Simulation summary

HSE06 gives the (100) surface of Cu2AlTeSe2 in Cmc21 (11.8 Å film) (remark: doubtful: it includes the strain energy of another functional's geometry) a surface formation energy of 0.2 J m⁻².
mTASK gives the InGa4PAs4(010) surface in Imm2 (t_film = 6.0 Å) an electron affinity (EA) of 4.2 eV.
HSE06 predicts that the Ag3Cu7(110) surface in P4/mmm (t_film = 8.0 Å) (remark: doubtful: it includes the strain energy of another functional's geometry) has a surface formation energy of 1.1 J m⁻².
HSE06 gives SrBaCaNSb in Pmmm a calculated band gap E_g of 0.3 eV.